Calculated properties

1. tetragonal Sr2YS3 (space group I4/mmm, tetragonal), dilute O dopant: r2SCAN+rVV10 heat of solution of O on S's site -5.19 eV, heat of solution of O on S's site at saturation 1.37 eV, change of volume by one atom of O on S's site -15.0 Å³